With r2SCAN+rVV10 + harmonic transition-state theory on rescaled r2SCAN geometries and vibrations, we obtain for F migration by the interstitial mechanism in TaN [P-6m2] (in the fastest direction, along [001], under 1 bar each of HF and H2, as if the solution stayed dilute and no compound formed) (remark: not checked against measurements; a lower path may have been missed) a log10 of the permeability in atoms/(m s) (100 °C) of -82.4, a log10 of the permeability in atoms/(m s) (400 °C) of -37.9 and a log10 of the permeability in atoms/(m s) (800 °C) of -17.2.
Calculations on indium on the silicon site in HfSiO4 [I41/amd, No. 141] with r2SCAN meta-GGA (remark: this charge state isn't settled) yield a Bader charge of the In atom (defect charge +3) of 1.93 e, a Bader charge of the In atom (defect charge +2) of 1.94 e, a Bader charge of the In atom (defect charge -1) of 1.92 e and a Bader charge of the In atom (defect charge -3) of 0.87 e.